* CaSn3 (space group Pm-3m): r²SCAN compression modulus 50 GPa
* HfSe (space group Pnma): r²SCAN+rVV10 compression modulus 124 GPa
* lithium aluminate (LiAlO2) (space group I-42d): r²SCAN compression modulus 103 GPa
* Mo3O4F4 (space group P3m1): r²SCAN+rVV10 compression modulus 49 GPa
* InIr2O6 (space group P21/m): r²SCAN compression modulus 196 GPa
* La2GaP (space group Cmcm): r²SCAN compression modulus 62 GPa
* V3Ga2N (space group P4132): r²SCAN compression modulus 215 GPa
* Si3O5NH (space group Cm): r²SCAN+rVV10 compression modulus 23 GPa
* VP2O6 (space group C2/c): r²SCAN+U compression modulus 67 GPa
* V2Fe4ZnSi (space group P4/mmm): r²SCAN compression modulus 160 GPa
* Ti4Mn2AlC5 (space group P63/mmc): r²SCAN compression modulus 211 GPa
* MnCrBO4 (space group Pnma): r²SCAN+U compression modulus 201 GPa
* Cu6SnO8 (space group Fm-3m): r²SCAN+U compression modulus 149 GPa
* CuRh2O4 (space group Pnma): r²SCAN+U compression modulus 214 GPa
* Ti5Ta5N8 (space group P63/mmc): r²SCAN compression modulus 300 GPa
* ZrB3 (space group P63/mmc): r²SCAN compression modulus 195 GPa
* CaLuAgTe3 (space group Pnma): r²SCAN+rVV10 compression modulus 42 GPa
* AuIrO2 (space group R-3m): r²SCAN compression modulus 196 GPa
* NaSrSb (space group P-62m): r²SCAN+rVV10 compression modulus 33 GPa
* NiAlBO4 (space group Pnma): r²SCAN+U compression modulus 202 GPa
* LiMgZnCoMn2O8 (space group Cmc21): r²SCAN+U compression modulus 167 GPa
* MgFe2Al2GeV2O12 (space group R3): r²SCAN+U compression modulus 214 GPa
* Cd3CoCr8S16 (space group P63mc): r²SCAN compression modulus 87 GPa
* Zr3Os3BeSi2 (space group P-62m): r²SCAN compression modulus 216 GPa